Cs2SnGeBr3Cl3 (Pmmm, no. 47)
functional: DFT-PBEsol
longest Cl bond length in the first coordination shell: 2.760 Å

ordered Mg0.5Zn0.5Cl2 (C2/m, no. 12), -1.6% biaxial strain in the (100) plane
functional: PBE+D3(BJ)
longest Cl bond length in the first coordination shell: 2.485 Å
out-of-plane strain normal to (100): 1.012 %

CsO3Cl (Pmn21), +3% biaxial strain in the (100) plane
functional: DFT-PBE
longest Cl bond length in the first coordination shell: 1.513 Å
out-of-plane strain normal to (100): -2.120 %

CuGaAsCl (Cc), -0.75% uniaxial strain along [010]
functional: DFT-PBE
longest Cl bond length in the first coordination shell: 2.636 Å
mean transverse normal strain: 0.286 %

ordered CsCl0.6Br0.4 (Cmmm, no. 65)
functional: DFT-PBEsol
longest Cl bond length in the first coordination shell: 3.596 Å

Na3Li3Cl4I2 (P2/m, no. 10), +1.5% biaxial strain in the (100) plane
functional: DFT-PBEsol
longest Cl bond length in the first coordination shell: 2.860 Å
out-of-plane strain normal to (100): -1.001 %

YTaBr7Cl (P1, no. 1), +2.4% biaxial strain in the (100) plane
functional: PBE+D3(BJ)
longest Cl bond length in the first coordination shell: 2.402 Å
out-of-plane strain normal to (100): -1.492 %

Mg2Cd2P2BrCl (C2, no. 5), +1.5% uniaxial strain along [010]
functional: DFT-PBE
longest Cl bond length in the first coordination shell: 2.439 Å

Rb2Au2I5Cl (Cm, no. 8), -2% biaxial strain in the (100) plane
functional: DFT-r2SCAN
longest Cl bond length in the first coordination shell: 2.347 Å
out-of-plane strain normal to (100): 0.987 %

Ag5Cl3I2 (Immm), +2% biaxial strain in the (001) plane
functional: DFT-PBEsol
longest Cl bond length in the first coordination shell: 2.916 Å
out-of-plane strain normal to (001): -2.622 %

AgInAsCl (I2_12_12_1, no. 24), -1% biaxial strain in the (001) plane
functional: DFT-PBEsol
longest Cl bond length in the first coordination shell: 2.788 Å

cotunnite (PbCl2) (Pnma), +2.25% biaxial strain in the (010) plane
functional: DFT-r2SCAN
longest Cl bond length in the first coordination shell: 3.208 Å